Calculated properties

PBEsol gives AuAg4CuSn4 (Pm) (at a pressure of 4 GPa) a unit cell dimension a of 5.814 Å, a cell length b of 4.562 Å, a cell length c of 7.507 Å, a density ρ of 9.797 g/cm^3, an average nearest-neighbor distance of 2.727 Å and a minimum first-shell distance around Sn of 2.642 Å.
PBEsol predicts that TaNbW2C3 (R3m) has a formation enthalpy of -0.2 eV per atom.
r2SCAN gives SrO3 (P-42_1m) a Debye temperature from elastic constants of 458.8 K.
HSE06 predicts that SnC (R3m) has a calculated minimum direct band gap of 1.734 eV.
HSE06+D3 predicts that monoclinic benzene (C6H6) (remark: without LO-TO splitting) has a highest optical phonon frequency at Γ of 3213 cm^-1.
LDA gives a nanosheet of As4S3Te3 (biaxial strain ε∥ = -1.5%) a me* of 0.23 m₀.
PBEsol predicts that PbBi2O6 (P-31m) has a volume per atom of 16 Å^3/atom.
r2SCAN gives ScPdGa (P63/mmc) a volume per atom of 17 Å^3/atom.
MS-B86bl gives MnCo2Pb (Fm-3m) (uniaxial [001] strain of -0.75%) a near-Fermi-level density of states (DOS, window half-width ≈ 0.2 eV) of 0.557 states/eV per atom, a mean Fermi speed of 4.224 10⁵ m/s, a spin polarisation in the vicinity of the Fermi level of 6.02 %, a maximum spin magnetic moment on a single atom of 3.494 μB, a strain energy of 0.302 meV atom⁻¹ and a uniaxial stress σ (positive in tension) of -0.926 GPa.
rVV10 gives Pd2Ge3 (P63/mmc) a near-Fermi-level density of states (DOS, window half-width ≈ 0.2 eV) of 0.407 states/eV per atom.
r²SCAN+D3(BJ) predicts that Ag3Cd2AsO6 (C2/m) has a formation enthalpy of -0.9 eV per atom.
PBEsol predicts that RbPH (P1) (on the lattice of CsPH) has a modulus of rigidity (Hill average) of 4.05 GPa, an E_Hill of 9.89 GPa, a Poisson's ratio νH in the Hill approximation of 0.220, a longitudinal wave velocity of the polycrystalline aggregate of 2.314 km s⁻¹ and a polycrystalline shear wave velocity of 1.387 km s⁻¹.
AM05 predicts that LuNiIn2 (Cmcm) has a near-Fermi-level density of states (DOS, window half-width ≈ 0.2 eV) of 0.418 states/eV per atom.
r2SCAN predicts that Ba3In2As2P2 (Cm) ((001) biaxial strain, ε = +0.75%) has a calculated minimum direct band gap of 0.602 eV.
r²SCAN+rVV10 gives SiSe2 (P6_322) a me* of 0.23 m₀.
PBEsol predicts that RhAl2 (I4/mmm) has a volume per atom of 14 Å^3/atom.
r2SCAN predicts that KMgBiI6 (P312) (at a pressure of 3 GPa) has a calculated E_gap of 3.0 eV.
MS0 gives VMo2 (P2_1/m) a near-Fermi-level density of states (DOS, window half-width ≈ 0.2 eV) of 0.601 states/eV per atom and a total-energy difference E − E_I4/mmm of 44.23 meV atom⁻¹.
MS-PBEl gives ZrIr8 (I4/mmm) a volume per atom of 15 Å^3/atom.
r2SCAN predicts that Sr2Bi2O2S3 (C2/m) has a me* of 0.42 m₀.
r2SCAN gives AlB5N6 (P3m1) ((10-10) biaxial strain, ε = -1.2%) a calculated minimum direct band gap of 5.411 eV.
PET-OMat-S (machine-learned potential) predicts that MgZnLa2In2 (Cmme) has a volume per atom of 28 Å^3/atom.
PET-OMat-S (machine-learned potential) gives Pt5NiAu4 (P4/mmm) a K0 of 185 GPa.
PBEsol predicts that Ca2Pd3O5 (Cmmm) (at a pressure of 15 GPa) (remark: doubtful) has a near-Fermi-level density of states (DOS, window half-width ≈ 0.2 eV) of 0.492 states/eV per atom.